{"compound": "ZrSi₂", "space_group": "Cmcm, No. 63", "system": "Ni in solid solution, chemical-potential range limited by precipitation of the pure elements or by vacancies forming spontaneously, without other compounds as competing phases", "method": "optB86b-vdW on r²SCAN geometries", "remark": "the same calculation in r2SCAN missed its lab check", "activation energy for Zr-vacancy-mediated diffusion at equilibrium under Zr-rich conditions, referenced to the most stable site [eV]": 10.58, "equilibrium Ea for Si-vacancy-assisted diffusion from the ground-state site, Zr-rich [eV]": 1.32, "equilibrium Ea for Zr-vacancy-assisted diffusion from the ground-state site, Si-rich [eV]": 6.43, "activation energy for Si-vacancy-mediated diffusion at equilibrium under Si-rich conditions, referenced to the most stable site [eV]": 3.21}